SiC (F-43m), Frank partial of interstitial type, Burgers vector 1/3⟨111⟩, line along ⟨110⟩, fault plane (111), lowest core structure found, dipole array with cores 15 Å apart by r²SCAN (remark: not checked against measurements; the cell has little or no gap, so it may not be converged) -> shortest Si-C bond (at the Si core) 1.80 Å, longest Si-C bond (at the Si core) 2.12 Å, shortest Si-Si bond (at the Si core) 2.19 Å, longest Si-Si bond (at the Si core) 2.36 Å